First-principles data

With ωB97X-D3(BJ), we obtain for the transition state of the gas-phase reaction MoH2Cp2 + cyclo[OSiH2OSiH2OSiH2OSiH2] → MoH(OSiH2OSiH2OSiH2OSiH3)Cp2 (singlet path; second reactant: a molecular model of a siloxane ring of four Si; surface modeled: silica) an absolute frequency of the imaginary mode of 434 cm-1, a bond length d_Mo–Si of the additional bond between the two reacting species of 3.38 angstrom, a MBO(Mo–Si) for the additional bond between reactants 1 and 2 of 0.12 and a Hirshfeld partial charge summed over the first reactant's atoms of 0.51 e.

Calculations on Si–O bond scission by HF in water for the SiH(OH)<sub>2</sub>–OSiH<sub>3</sub> cluster model of hydrogen silsesquioxane (HSQ) (associative pathway, 3 additional explicit waters, etchant concentration 1 mol/L) with PBE0-D3(BJ)/SMD//B3LYP-D4 (remark: this method missed its lab check) yield a Gibbs energy change ΔG for forming the prereaction complex from the separated reactants at 25 °C of 10.9 kJ/mol, a free energy of TS1 (Si–F formation with H transfer) relative to the isolated reactants at 25 °C of 55.6 kJ/mol, a Gibbs energy change from the separated reactants to the first intermediate (adduct) at 25 °C of 38.8 kJ/mol, a second-intermediate free energy referenced to the free reactants (adduct, 25 °C) of 37.1 kJ/mol and a ΔG(separated reactants → product complex) at 25 °C of 10.1 kJ/mol.

With optB88-vdW//rev-vdW-DF2, we obtain for the reaction Zn(C2H5)(acac)* → Zn(acac)* + C2H5* on Cu(111) (acac: acetylacetonate) (remark: this method puts whole depositions too far uphill) a ΔE<sub>r</sub> (each adsorbed species calculated separately) of 0.15 eV.

With B2GP-PLYP-D3(BJ)//ωB97X-D3(BJ), we obtain for O⁻ production by DEA to gas-phase Mo(O)HCl with MoHCl as the neutral fragment (remark: not checked against measurements) a thermochemical threshold at 0 K of 5.50 eV.